The (010) surface of TaNiP (Pnma) (7.1 Å film) was studied in HSE, where its density of states N(E) averaged over approximately E$_F$ ± 0.2 eV equals 0.414 states/eV per atom.
Within r²SCAN, Rb$_\text{Ba}$ (site 1 of 2) in nine-layer rhombohedral barium ruthenate (16.7% Rb) is found to have an a-axis length of 5.749 angstrom, a c lattice constant of 21.65 angstrom, a ⟨d⟩ from the doped site to its 12 NNs of 2.939 angstrom and an atomic volume change ΔΩ/Ω$_0$ of 0.395 %.
Within HSE12s, layered LiMoO$_2$ (R-3m) is found to have a density of states N(E) averaged over approximately E$_F$ ± 0.2 eV of 0.198 states/eV per atom and a ⟨v$_F$⟩ of 7.968 10⁵ m/s.
The (101) surface of Co$_5$Si (P4/mmm) (7.4 Å film) was studied in GGA-PBEsol, where its mean distance to the closest neighbouring atom equals 2.309 angstrom, its film thickness (nucleus to nucleus) equals 6.475 angstrom and its shortest interatomic distance equals 2.261 angstrom.
Within r2SCAN+D3(BJ)-ATM, a neutral Ag-on-S antisite (6-fold site) in Ag3GaBi3S8 (R-3m) (30-atom cell, from the pure elements) (remark: doubtful: it includes the strain energy of another functional's geometry) is found to have an energy of formation of 1.46 eV.
Within r²SCAN, Ru substituting for Ta in ZrTaN3 (Pnma) (1 in 8) is found to have an energy of substitution of 5.40 eV.
Within r²SCAN, the (100) surface of NbIr$_2$Cu (I4/mmm) (3.9 Å film) is found to have a vacuum work function of 4.99 eV.
Within GGA-PBEsol, a (100)-oriented slab of ScPd$_7$Ge$_2$ (about 8 Å thick (on the ordered crystal's own axes)) is found to have an a-axis length of 3.989 angstrom, a lattice parameter b of 19.82 angstrom, a mean distance to the closest neighbouring atom of 2.512 angstrom and a distance between the outermost atomic planes of 6.224 angstrom.
Within HSE, V$_\text{Ga}^{0}$ (site 2 of 2) in In$_5$Ga$_2$As$_7$ (P1) (28-atom cell) is found to have a calculated largest eigenvalue gap in the neighborhood of the Fermi level of 0.392 eV and a calculated E$_{LUMO}$ − E$_{HOMO}$ of 0.000 eV.
Within vdW-DF3-opt2, the (010) surface of CsK$_2$CdF$_5$ (Immm) (9.6 Å film) (remark: doubtful: it includes the strain energy of another functional's geometry) is found to have a surface energy σ of 0.56 J m⁻².
The (110) surface of sodium nickel oxide (NaNiO$_2$) (P2$_1$/c) (11.7 Å film) was studied in HSEsol (remark: doubtful: this k-mesh is coarse for a metal), where its IP equals 5.10 eV.
Within GGA-PBEsol, Sc3CoAl5 (Amm2) is found to have a density of states N(E) averaged over approximately E$_F$ ± 0.4 eV of 0.548 states/eV per atom.
Sn$_\text{Ta}$ in MAX-phase Ta$_2$GaC (1 in 16) was studied in HSE, where its energy of substitution equals 4.77 eV.
Ga$_\text{Mo}$ in MgMoN$_2$ (P6$_3$/mmc) (5.56% Ga) was studied in HSE, where its calculated largest eigenvalue gap in the neighborhood of the Fermi level equals 0.877 eV and its calculated E$_{LUMO}$ − E$_{HOMO}$ equals 0.000 eV.
WC-type tantalum nitride was studied in HSE, where its density of states N(E) averaged over approximately E$_F$ ± 0.4 eV equals 0.022 states/eV per atom.
Within HSE03, the (100) surface of W$_2$Mo (I4/mmm) (11.0 Å film) is found to have a calculated band gap E$_g$ of 0.00 eV.
GaAlAsSb (Pmm2) was studied in GGA-PBEsol, where its formation energy equals -0.23 eV/atom.
The (11-20) surface of ZrNbAlC (P-6m2) (6.3 Å film) was studied in GGA-PBEsol, where its vacuum work function equals 3.23 eV.
Within r²SCAN, the (10-10) surface of Cs$_3$Rb$_2$CuSb$_2$ (R-3m) (9.0 Å film) (remark: doubtful: the gap is so narrow that the bands may be crossed or inverted) is found to have a calculated E$_g$ (direct) of 0.131 eV.
A (100)-oriented slab of TiIrAu (about 13 Å thick (on the ordered crystal's own axes), with Ag for the outermost Au) was studied in r²SCAN, where its density of states N(E) averaged over approximately E$_F$ ± 0.2 eV equals 0.621 states/eV per atom.
Within HSE03, Bi$_\text{Se}$ (site 1 of 2) in selenium disulfide (SeS$_2$) (P1) (1 in 12) is found to have a calculated largest eigenvalue gap in the neighborhood of the Fermi level of 1.130 eV, a calculated E$_{LUMO}$ − E$_{HOMO}$ of 1.130 eV, a total magnetization of the cell of 1 Bohr magnetons and a largest single-site spin moment (m$_{max}$) of 0.327 Bohr magnetons.
Bi$_\text{Sn}$ in HfCuSn (I4/mmm) (1 in 10) was studied in GGA-PBEsol, where its energy of substitution equals 0.77 eV.
Ga$_\text{Ta}$ in anti-CdI2-type tantalum hemicarbide (5.56% Ga) was studied in HSE, where its density of states N(E) averaged over approximately E$_F$ ± 0.4 eV equals 0.195 states/eV per atom.
scandium monotelluride (ScTe) (Cmcm) was studied in GGA-PBEsol, where its calculated band gap E$_g$ equals 0.00 eV.
Within DFT-LDA, Ti$_2$CSi MAX phase is found to have a density of states N(E) averaged over approximately E$_F$ ± 0.4 eV of 0.362 states/eV per atom.
V$_\text{Se}^{0}$ (site 4 of 5) in TaSn$_4$Se$_{10}$ (P-3m1) (45-atom cell) was studied in HSE06+D3(BJ) (remark: doubtful: the cells may differ in a second way, such as a distortion that only some of them made, so their differences needn't come from the stated change), where its density of states N(E) averaged over approximately E$_F$ ± 0.4 eV equals 0.056 states/eV per atom.
The (110) surface of HfZrAuAg (P4mm) (12.2 Å film) was studied in r²SCAN, where its mean distance to the closest neighbouring atom equals 2.826 angstrom, its film thickness (nucleus to nucleus) equals 10.02 angstrom and its shortest interatomic distance equals 2.715 angstrom.
Within r²SCAN, the (001) surface of Mn$_6$Co$_5$Pt (Immm) (12.1 Å film) is found to have a density of states N(E) averaged over approximately E$_F$ ± 0.2 eV of 0.704 states/eV per atom, a spin polarization near the Fermi level of 46.74 % and a largest single-site spin moment (m$_{max}$) of 3.822 Bohr magnetons.
Within EV93, Ge$_{11}$Si (Pm) is found to have a calculated largest eigenvalue gap in the neighborhood of the Fermi level of 0.578 eV and a calculated E$_{LUMO}$ − E$_{HOMO}$ of 0.578 eV.
V$_\text{F}^{0}$ in CdOsF$_6$ (R-3) (32-atom cell, from the pure elements) was studied in GGA-PBEsol, where its energy of formation equals 4.26 eV.
As$_\text{Ge}$ in PdGeS (Pca2$_1$) (1 in 8) was studied in HSE, where its energy of substitution equals 0.43 eV.
Within r²SCAN, the (010) surface of Co2P2O7 (P21/c) (14.5 Å film) (remark: not the ground state) is found to have a largest single-site spin moment (m$_{max}$) of 2.670 Bohr magnetons.